Computed values

- Pd2Te2SeS (P21), (100) surface, 12.2 Å film: DFT-r2SCAN electron work function 4.93 eV
- Pt5SnP (P4/mmm), Ir substituting for Pt (11-fold site), 1 in 20: r²SCAN+rVV10 substitution energy E_sub 0.12 eV
- LaPtGeSi (P21/m): PET-OMat-S (machine-learned potential) G_H 50.57 GPa, Young's modulus (Voigt–Reuss–Hill average) 130.2 GPa, Poisson's ratio ν_H in the Hill approximation 0.287, polycrystalline P-wave velocity 4.389 km/s, transverse wave speed c_T in a polycrystalline solid 2.399 km/s, Debye temperature (elastic) 290.8 K
- La3Zn2 (I4/mmm), (101) surface, 11.0 Å film: DFT-r2SCAN electronic density of states near the Fermi level (within about 0.2 eV) 1.108 states/eV per atom
- NaCuZrTe3 (Pnma), (100)-oriented surface, d_slab = 14.7 Å: DFT-PBEsol electron work function 3.38 eV
- CoNi7 (P-6m2), neutral C in an interstitial position (C_i), 24-atom supercell: DFT-r2SCAN maximum host-atom displacement Δr_max 0.099 Å
- In2Ga3BAs6 (Pmm2), neutral Ga-on-In antisite (Ga_In) (site 1 of 2), 24-atom supercell: DFT-r2SCAN theoretical widest gap in the density of states around E_F 0.384 eV, theoretical energy gap between occupied and unoccupied states 0.384 eV
- Ag5Cu4 (P-3m1), neutral N interstitial, 36-atom cell, Cu-rich: DFT-PBEsol energy of formation 0.88 eV
- CuAsF5 (C2/c), 2D slab, number of layers: 1: HSE06+D3 (remark: not the ground state) electron affinity 5.74 eV
- BaCuO6I (P312), neutral Li interstitial, 54-atom cell: DFT-PBEsol theoretical widest gap in the density of states around E_F 0.340 eV, theoretical energy gap between occupied and unoccupied states 0.000 eV
- MoRuGe (P-6m2), (11-20)-oriented surface, d_slab = 4.2 Å: r²SCAN+D3(BJ)+SOC (remark: doubtful: it includes the strain energy of another functional's geometry) E_surf 2.55 J m⁻²
- ordered ZnS0.1Te0.9 (P1), neutral Te vacancy (V_Te) (site 6 of 9), 40-atom supercell: LC-ωPBE theoretical widest gap in the density of states around E_F 6.001 eV, theoretical energy gap between occupied and unoccupied states 6.001 eV
- Y5Pt2Ag (Fmmm), Ir incorporated on the Pt sublattice (Ir_Pt), 1 of 8 replaced: DFT-HSE06 substitution energy E_sub 0.60 eV
- Y4Pd3Ge (Pmm2): r²SCAN+SOC electronic density of states near the Fermi level (within about 0.4 eV) 0.647 states/eV per atom
- Sr4Zn3Si (Pmm2), Ga incorporated on the Zn sublattice (Ga_Zn) (site 1 of 3), 1 of 12 replaced: SCAN+rVV10 electronic density of states near the Fermi level (within about 0.4 eV) 0.698 states/eV per atom
- NbCuTe2 (P21/m), (001) surface, 20.6 Å film: HISS electronic density of states near the Fermi level (within about 0.2 eV) 0.192 states/eV per atom
- NiHgF6 (R-3), Cd substituting for Hg, 1 in 4: WC (remark: doubtful: it includes the strain energy of another functional's geometry) substitution energy E_sub -2.07 eV
- AuCuIn4 (P4/mmm): r²SCAN+D4 enthalpy of formation -0.18 eV atom⁻¹
- Pt4Ni5, thin film exposing the (100) face, film thickness ~8 Å, {110}-oriented with respect to the parent cubic axes, Fe in place of the outermost Ni: DFT-HSE06 (remark: doubtful: the cells may be in different spin or electronic states, so their differences needn't come from the stated change) electron work function 4.11 eV
- Ta2NbWC3 (R3m), (11-20)-oriented surface, d_slab = 6.2 Å: DFT-r2SCAN E_surf 3.29 J m⁻²
- HfNiP (Pnma): r²SCAN+rVV10 electronic density of states near the Fermi level (within about 0.4 eV) 0.463 states/eV per atom
- HfB2, thin film exposing the (10-11) face, approximately 15 Å thick, with V on the outermost Hf sites: DFT-HSE06 electron work function 4.76 eV
- Rb2TeO2F4 (I4/m), (101)-oriented surface, d_slab = 15.3 Å: DFT-HSE06 theoretical smallest direct gap 5.418 eV
- La3PtSi3 (P-1), neutral Kr in an interstitial position (Kr_i), 28-atom supercell, referenced to the pure elements: SG4 (remark: doubtful: it includes the strain energy of another functional's geometry) energy of formation 4.28 eV